Simulation summary

1. CoNi2Si6 (I4/mmm), +6.75% shear strain between [001] and [100]: PBE average nearest-neighbor distance 2.297 Å, shortest center-to-vertex distance in the Co coordination polyhedron 2.286 Å, d_max from Co to its first coordination shell 2.355 Å
2. Cd₃Zn₂S₃Se₂ (Cm, monoclinic), +2.25% strain along the [001] axis, no transverse cell relaxation: r²SCAN average nearest-neighbor distance 2.465 Å, shortest center-to-vertex distance in the Se coordination polyhedron 2.479 Å, d_max from Se to its first coordination shell 2.687 Å